Simulation summary

[rev-vdW-DF2] surface reaction CoCl(ads) → Co(ads) + Cl(ads) on Co/Si-terminated CoSi2(110): Co-Cl distance in the transition state (breaking bond) = 2.80 Å, magnitude of the transition state's imaginary frequency (rigid slab) = 62 cm-1, net Bader charge on the adsorbate in the transition state = -0.77 e, zero-point correction to the forward barrier = 0.00 eV